First-principles data

CCSD(T)//ωB97X-D3(BJ) run on the gas-phase ion-pair formation e⁻ + SnH2Ph → SnHPh⁺ + H⁻ + e⁻ (remark: not checked against measurements) finished: thermodynamic threshold energy at 0 K = 9.11 eV
rev-vdW-DF2//r2SCAN+rVV10 run on bare ruthenium(0001), reaction [C5H14NSi]* + HfCl4 → Cl* + [C5H14NSi]HfCl3* at a full inhibitor layer of (dimethylamino)trimethylsilane (bound by SiMe3(NMe2) → SiC5H14N* + ½ H2; 1.9 per nm²), surface cell area 1.57 nm² (remark: not checked against measurements) finished: transition-state energy relative to the separated reactants = 0.85 eV, activation energy from the adsorbed state = 1.20 eV, reaction energy before product desorption, relative to the separated reactants = 0.20 eV